Calculated properties

| crystal | system | theory | remark | result |
|---|---|---|---|---|
| the reaction Ru(chd)(CO)3* → Ru(chd)(CO)2* + CO* on Al-terminated RuAl(100) precovered with 4.3 C2H5 per nm² | 1.61 nm² cell, chd: 1,3-cyclohexadiene | harmonic transition-state theory on rev-vdW-DF2 | this method missed its lab check on clean surfaces' barriers; the saddle has no imaginary mode on a rigid slab; DFT didn't follow the whole path; may be too fast, as any rise to the separated fragments isn't counted | log10 k_f(200 °C) in s⁻¹ -2.9; log10 k_f(300 °C) in s⁻¹ -0.8; log10 k_f(400 °C) in s⁻¹ 0.7; common logarithm of the reaction probability per surface collision from the gas phase at 300 °C, layer blocking not included -13.7 |
| reaction IrCp(CO)2* → IrCp(CO)* + CO* on Ir(211) precovered with 1.6 (Cp) per nm² | A = 1.82 nm² | harmonic transition-state theory on RPBE//rev-vdW-DF2 | may be too fast, as any rise to the separated fragments isn't counted | log10 k_f(200 °C) in s⁻¹ 12.9; log10 k_f(300 °C) in s⁻¹ 12.9; log10 k_f(400 °C) in s⁻¹ 12.9; common logarithm of the reaction probability per surface collision from the gas phase at 300 °C, layer blocking not included 0.0 |
| reaction Al(Cp)* → Al* + (Cp)* on Al-terminated D023-ZrAl3(110) | - | harmonic transition-state theory on rev-vdW-DF2 | this method missed its lab check on barriers | log10 k_f(200 °C) in s⁻¹ 6.4; log10 k_f(300 °C) in s⁻¹ 7.5; log10 k_f(400 °C) in s⁻¹ 8.3; log10 of the site-normalized backward rate constant in s⁻¹ at unit coverages, 300 °C 7.0; reactive sticking coefficient at 300 °C (log10) 0.0 |
| the reaction CH3* → CH2* + H* on Mo(321) precovered with 7.2 CH3 per nm² | 1.11 nm² cell | harmonic transition-state theory on RPBE//rev-vdW-DF2 | the search may have missed a lower arrangement of the layer | log10 k_f(200 °C) in s⁻¹ 9.5; log10 k_f(300 °C) in s⁻¹ 10.1; log10 k_f(400 °C) in s⁻¹ 10.5; log10 of the site-normalized backward rate constant in s⁻¹ at unit coverages, 300 °C 4.9 |
| O2* dissociation to 2 O* on Rh(211) pre-covered with 7.5 O atoms/nm² | A = 1.07 nm² | harmonic transition-state theory on optB88-vdW//rev-vdW-DF2 | the same calculation in rev-vdW-DF2 missed its lab check on clean surfaces' barriers; an adsorbed state may be short-lived; the layer rearranges into a higher form than its reference, and a lower one may exist; no saddle, as the path falls straight to the products | log10 k_f(200 °C) in s⁻¹ 12.0; log10 k_f(300 °C) in s⁻¹ 12.1; log10 k_f(400 °C) in s⁻¹ 12.1 |
| Al(CH3CH(CH2)CH3)2(C5H5)_ads → Al(CH3CH(CH2)CH3)(C5H5)_ads + CH3CH(CH2)CH3_ads on the Al-terminated NiAl (100) surface | - | harmonic transition-state theory on r2SCAN+rVV10//rev-vdW-DF2 | the same calculation in rev-vdW-DF2 missed its lab check on barriers; a bond is so stretched that an adsorbate may be little more than its pieces; an adsorbate's ring lies on the surface, and has nearly left its metal | log10 k_f(200 °C) in s⁻¹ 6.1; log10 k_f(300 °C) in s⁻¹ 7.2; log10 k_f(400 °C) in s⁻¹ 7.9 |
| dissociation of adsorbed HBr into Br and H on the mixed Mo/Si-terminated (110) surface of tetragonal MoSi2 | - | harmonic transition-state theory on r2SCAN+rVV10//rev-vdW-DF2 | the same calculation in rev-vdW-DF2 missed its lab check on barriers; the saddle is mainly another motion than the bond's breaking | log10 k_f(200 °C) in s⁻¹ 12.6; log10 k_f(300 °C) in s⁻¹ 12.7; log10 k_f(400 °C) in s⁻¹ 12.7; log10 of the site-normalized backward rate constant in s⁻¹ at unit coverages, 300 °C 1.5; reactive sticking coefficient at 300 °C (log10) 0.0 |
| HI* → H* + I* on CH3-precovered Ru(0001) (6.9 CH3/nm²) | A = 1.02 nm² | harmonic transition-state theory on rev-vdW-DF2 | this method missed its lab check on clean surfaces' barriers; the saddle has no imaginary mode on a rigid slab; the saddle is mainly another motion than the bond's breaking | log10 k_f(200 °C) in s⁻¹ 8.8; log10 k_f(300 °C) in s⁻¹ 9.3; log10 k_f(400 °C) in s⁻¹ 9.5; log10 of the site-normalized backward rate constant in s⁻¹ at unit coverages, 300 °C -7.8 |
| reaction Al(C2H5)2(Cp)* → Al(C2H5)2* + (Cp)* on Al-terminated Ni2Al3(10-11) | - | harmonic transition-state theory on RPBE//rev-vdW-DF2 | an adsorbate's ring lies on the surface, and has nearly left its metal; the barrier may be too low, as DFT didn't follow the whole path | log10 k_f(200 °C) in s⁻¹ 7.3; log10 k_f(300 °C) in s⁻¹ 8.0; log10 k_f(400 °C) in s⁻¹ 8.5 |
| the reaction Sc(N(CH3)2)3* → Sc(N(CH3)2)2* + N(CH3)2* on Al/Sc-terminated Al3Sc(111) precovered with 10.3 Sc per nm² | 2.03 nm² cell | harmonic transition-state theory on RPBE//rev-vdW-DF2 | may be too fast, as any rise to the separated fragments isn't counted | log10 k_f(200 °C) in s⁻¹ 5.6; log10 k_f(300 °C) in s⁻¹ 6.8; log10 k_f(400 °C) in s⁻¹ 7.6; reactive sticking coefficient at 300 °C (log10) 0.0 |
| C2H2(ads) → CHC(ads) + H(ads) over Si-precovered (14.4 per nm²) Ru/Si-terminated RuSi(110) of the CsCl type | A = 0.97 nm² | harmonic transition-state theory on r2SCAN+rVV10//rev-vdW-DF2 | the same calculation in rev-vdW-DF2 missed its lab check on clean surfaces' barriers; the surface itself rearranges; an adsorbed state may be short-lived; the barrier may be too high, as the path starts above the reactants' lowest state; the barrier may be too low, as DFT didn't follow the whole path | log10 k_f(200 °C) in s⁻¹ -6.1; log10 k_f(300 °C) in s⁻¹ -2.7; log10 k_f(400 °C) in s⁻¹ -0.3 |
| dissociation of adsorbed Ni(CO)4 into adsorbed Ni(CO)3 and CO on mixed Ni/Si-terminated NiSi(111) precovered with 7.8 nickel atoms per nm² | A = 1.16 nm² | harmonic transition-state theory on optB88-vdW//rev-vdW-DF2 | the same calculation in rev-vdW-DF2 missed its lab check on clean surfaces' barriers; an adsorbed state may be short-lived; it may split as it lands; the saddle is mainly another motion than the bond's breaking; may be too fast, as any rise to the separated fragments isn't counted | log10 k_f(200 °C) in s⁻¹ 11.9; log10 k_f(300 °C) in s⁻¹ 12.0; log10 k_f(400 °C) in s⁻¹ 12.0 |
| the reaction Hf(MeCp)(CH3)* → Hf(MeCp)* + CH3* on Si-terminated HfSi(210) (axes b < c < a) | - | harmonic transition-state theory on optB88-vdW//rev-vdW-DF2 | the same calculation in rev-vdW-DF2 missed its lab check on barriers | log10 k_f(200 °C) in s⁻¹ -1.5; log10 k_f(300 °C) in s⁻¹ 1.1; log10 k_f(400 °C) in s⁻¹ 2.9; log10 of the site-normalized backward rate constant in s⁻¹ at unit coverages, 300 °C 10.1 |
| CCHCHCHO + O → CCHCHCO + OH reaction with all species adsorbed on Pt(111) | - | harmonic transition-state theory on r2SCAN+rVV10//rev-vdW-DF2 | the same calculation in rev-vdW-DF2 missed its lab check on barriers | log10(k_f/s⁻¹) at 200 °C, per site at unit coverages -1.2; log10(k_f/s⁻¹) at 300 °C, per site at unit coverages 1.3; log10(k_f/s⁻¹) at 400 °C, per site at unit coverages 3.0; log10 of the site-normalized backward rate constant in s⁻¹ at unit coverages, 300 °C -1.8 |
| the reaction SiHCl3* → SiHCl2* + Cl* on Co/Si-terminated CoSi(100) precovered with 3.4 CH2CHCH2 per nm² | 1.17 nm² cell | harmonic transition-state theory on RPBE//rev-vdW-DF2 | the layer rearranges into a higher form than its reference, and a lower one may exist; the barrier may be too high, as the path starts above the reactants' lowest state; the barrier may be too low, as DFT didn't follow the whole path; the reactant is unbound in this method, so this means little | log10 k_f(200 °C) in s⁻¹ 4.6; log10 k_f(300 °C) in s⁻¹ 6.0; log10 k_f(400 °C) in s⁻¹ 7.0 |
| reaction SiH4* → SiH3* + H* on Si-terminated tetragonal WSi2(112) precovered with 4.8 CH3 per nm² | A = 1.24 nm² | harmonic transition-state theory on rev-vdW-DF2 | this method missed its lab check on clean surfaces' barriers; the saddle is mainly another motion than the bond's breaking | log10 k_f(200 °C) in s⁻¹ 2.6; log10 k_f(300 °C) in s⁻¹ 3.9; log10 k_f(400 °C) in s⁻¹ 4.9; log10 of the site-normalized backward rate constant in s⁻¹ at unit coverages, 300 °C 3.7; common logarithm of the reaction probability per surface collision from the gas phase at 300 °C, layer blocking not included -8.7 |
| decomposition of adsorbed SiCl4 to adsorbed SiCl3 and adsorbed Cl on silicon-terminated NiSi2(111) with 15.6 preadsorbed silicon atoms per square nanometer | A = 1.15 nm² | harmonic transition-state theory on rev-vdW-DF2 | this method missed its lab check on clean surfaces' barriers; may be too fast, as any rise to the separated fragments isn't counted | log10 k_f(200 °C) in s⁻¹ 6.7; log10 k_f(300 °C) in s⁻¹ 7.7; log10 k_f(400 °C) in s⁻¹ 8.4; reactive sticking coefficient at 300 °C (log10) -5.3 |
| the reaction Hf(N(CH3)2)2(NH2)(Cp)* + H* → Hf(N(CH3)2)(NH2)(Cp)* + HN(CH3)2* on Hf/N-terminated HfN(100) | - | harmonic transition-state theory on r2SCAN+rVV10//rev-vdW-DF2 | the same calculation in rev-vdW-DF2 missed its lab check on barriers; a much lower path may exist | log10(k_f/s⁻¹) at 200 °C, per site at unit coverages -10.2; log10(k_f/s⁻¹) at 300 °C, per site at unit coverages -6.0; log10(k_f/s⁻¹) at 400 °C, per site at unit coverages -3.1; log10 of the site-normalized backward rate constant in s⁻¹ at unit coverages, 300 °C -1.5 |